Simulation summary

a Si vacancy near the interface of SiO2 on 4H-SiC(1-100), 5.5 Å into the 4H-SiC from interface 1, at a site bonded to 4 C by TASK (remark: one site in one model; one charge is only metastable; the same calculation in HSE06 missed its lab check) → Fermi level above the 4H-SiC VBM at which charge states -3 and -4 have equal formation energy 3.02 eV
reaction Co(iPr-amd)2* → Co(iPr-amd)* + iPr-amd* on Si-terminated CoSi2(111) precovered with 6.1 H per nm², 1.49 nm² cell, iPr-amd: N,N'-diisopropylacetamidinate by r2SCAN+rVV10//rev-vdW-DF2 (remark: the same calculation in rev-vdW-DF2 missed its lab check on clean surfaces' barriers; the barrier may be far too high, as the path may not begin at the reactant's lowest pose; a lower path may have been missed; any barrier to entering the layer is left out; may be bound too weakly, as this method favours another spin) → transition-state energy relative to the gas-phase reactant -1.06 eV
fluorinated m-HfO2(001) with 7.6 bridging F/nm², surface O atom (bonded to 2 Hf, and to Si of the adsorbate; 0.1 Å below the adsorbate-free surface's top heavy atom) beside reacted SiF4 (split into F3Si (on Hf and O) and F (on Hf)), coverage 0.95 per nm² by r2SCAN on r2SCAN+rVV10 geometries (remark: one of several forms of this termination; the surface is metastable, as it has a lower form; other products may be lower) → Bader charge on O in the ground state -1.48 e, net Bader charge of the core-ionized oxygen atom, core-hole charge included -0.86 e
elementary step Al(CH3)3Cl* + * → Al(CH3)2Cl* + CH3* on Ni(111) by harmonic transition-state theory on rev-vdW-DF2 (remark: this method missed its lab check on barriers; a bond is so stretched that an adsorbate may be little more than its pieces; a pose with a barely broken bond is lower; only an estimate, as no saddle converged) → log10 of the reverse rate constant in s⁻¹ at 300 °C, per site at unit coverages 8.2
Ru(0001) with hcp-site O at one-quarter-monolayer coverage in a (2×2) arrangement, band of the Zn-C stretch of CH2 bonded to C and Zn (one mode per cell) at the reacting site after the step ZnEt2 → ZnEt* + Et*, 1.0 nm² cell by r2SCAN+rVV10 (remark: the product may have lower forms) → mean length of the bonds involved in the stretch 1.949 angstrom, longitudinal Cartesian force constant between the bonded atoms 10.2 eV/Å², share of the assigned vibration in the band 75 %
WO3 (space group P21/c), Br on O's site, on the 4e site with 2 W neighbours at a mean 1.97 Å by r2SCAN with HSE06 band edges (remark: a charge may not be stable; this method missed its lab check on levels) → zero-phonon line for hole capture in charge state +2 1.82 eV
In-Ga-O in the amorphous phase (In:Ga at. ratio 1:5), O atom (neighbours Ga at 1.83 Å (which has 5 O), Ga at 1.96 Å (5 O), In at 2.13 Å (6 O)), defect-free, quenched sample 7, 1 eV broadening, energy scale calibrated to ZnO's measured peak by LAK with a full core hole on r2SCAN geometries (remark: such values missed their lab check; a learned potential made the glass) → onset energy of the oxygen K-edge NEXAFS spectrum at the 0.25 Mb level 532.33 eV, normalized first moment of the O K-edge XAS spectrum over 528–548 eV 538.67 eV, photon energy of the 1st of 2 absorption maxima at the oxygen K edge 534.7 eV, O K-edge XAS peak position (peak 2 of 2) 540.1 eV
V_O–2F complex near the Al2O3/Al0.25Ga0.75N(0001) interface, 0.8 Å into the amorphous Al2O3 from interface 1, the Ga face, (0001), of Al0.25Ga0.75N against Al2O3 by HSE (remark: one site in one model; shallow levels aren't counted) → equilibrium defect charge state across the full band gap of Al0.25Ga0.75N 0.00 e
a-Al2O3 (7.2 OH/nm²), N atom (bonded to 2 C and Zr, and to Al of the surface) of intact adsorbed Zr(NMe2)4, coverage 0.45 per nm² by r2SCAN on r2SCAN+rVV10 geometries (remark: one small patch, and a learned potential made the glass; the surface is metastable, as it has a lower form; at best metastable, as a reacted form is lower) → Bader charge on N in the ground state -1.41 e, net Bader charge of the core-ionized nitrogen atom, core-hole charge included -1.27 e, adsorbate's uptake of Bader electrons in response to core ionisation (overstates the charge transfer) 0.13
pre-reaction complex of the gas-phase insertion MoOCl4 + GeH2 → MoO(GeH2Cl)Cl3, singlet by ωB97X-D3(BJ) → Mo–Cl distance (bond broken in the reaction) 2.43 angstrom, Mayer bond order (MBO) of the Mo–Cl bond cleaved during the reaction 0.73, Mo–Ge separation for the bond created by the reaction 3.22 angstrom, MBO of the Mo–Ge bond that forms in the reaction 0.25, Ge–Cl separation for the bond created by the reaction 2.44 angstrom, MBO of the Ge–Cl bond that forms in the reaction 0.45
surface step Si(CH3)3(N(C(CH3)(NCH3))(CH3))* → Si(CH3)3* + Me-amd* on Co(0001), Me-amd: N,N'-dimethylacetamidinate by rev-vdW-DF2 (remark: not checked against measurements) → energy change of the surface reaction, each species adsorbed on its own -0.59 eV
4H-SiC (space group P63mc), P on Si's site next to Ti on Si's site, 4H polytype, charge 0, spin 1/2, on the quasi-cubic site of Si and the quasi-cubic site of Si, about C1 symmetry by HSE → total spin population on the C atoms 0.08 electrons, total spin population on the P atoms 0.01 electrons, total spin population on the Si atoms 0.10 electrons, total spin population on the Ti atoms 0.81 electrons